Computed values

Calculations on CdCeNa2Se4 in No. 10 with r2SCAN+rVV10 yield a conduction-band density-of-states effective mass of 39 m_e, an effective DOS Nc (T = 300 K) of 6.2e+21 per cm³, a splitting between the lowest and second-lowest conduction bands of 0.00 eV, an effective mass (holes) of 1.2 m_e, a hole density-of-states effective mass of 3.9 m_e and a 300 K effective density of valence-band states NV of 1.9e+20 per cm³.